When Br on O's site in HfO2 (space group P42/nmc) is calculated with DD-RSH-CAM (remark: this charge state isn't settled), the shortest Br–O separation, defect charge +7 is 1.69 Å and the off-center displacement of Br (charge state +7) is 0.32 Å.